We ran HSE06 hybrid DFT on a pair made of substitutional gallium on the aluminum site and substitutional zinc on the aluminum site in wurtzite aluminium nitride (charge 0, spin 1/2, about Cs symmetry, nucleus: N with 2 Al at 1.85 Å, 1 Ga at 1.95 Å and 1 Zn at 1.96 Å, 3.23 Å from the atom with the most spin) and found that its smallest-magnitude principal value of the ¹⁴N hyperfine tensor is -0.27 MHz, its principal component of A(¹⁴N) with the second-largest magnitude is -0.35 MHz, its A(¹⁴N) principal value (largest in magnitude) is 11.7 MHz and its core spin-polarisation contribution to the ¹⁴N Fermi contact term is -3.90 MHz.
We ran HSE06 hybrid DFT on C on B's site next to C on N's site in h-BN (P63/mmc) (at the measured lattice, charge +1, spin 1/2, about C2v symmetry, nucleus: N with 3 B at 1.43 to 1.46 Å, 2.57 Å from the atom with the most spin, mean of 2 alike) and found that its smallest-magnitude principal value of the ¹⁴N hyperfine tensor is -0.37 MHz, its principal component of A(¹⁴N) with the second-largest magnitude is -0.81 MHz, its A(¹⁴N) principal value (largest in magnitude) is 3.75 MHz and its core spin-polarisation contribution to the ¹⁴N Fermi contact term is -1.50 MHz.